LDA predicts that AsP [R3m] has an energy of mixing from As and P in the R-3m structure of 49.85 meV/atom, a shear modulus (Hill average) of 52.07 GPa and a Young's modulus (Hill average) of 123.2 GPa.